We ran GGA-PBEsol on H at the grain boundary of a Σ5 (001) twist bicrystal of fcc Rh (1.38 at/nm² of solute) (remark: the same calculation in r2SCAN missed its lab check) and found that its strongest-binding-site segregation energy, relative to the most stable site in bulk Rh (negative if bound) is -0.26 eV.